Calculated properties

| formula | symmetry | case | theory | specific surface energy [J m⁻²] |
|---|---|---|---|---|
| Hf2Zr2N3 | C2/m | (101) surface | r2SCAN meta-GGA | 1.74 |